Computed values

Within SevenNet-l3i5 (machine-learned potential), Na4Mn4PAs3 (P4mm, no. 99) (biaxially strained by +1.6% in the (100) plane) is found to have a cell volume per atom of 19.0 Å3/atom.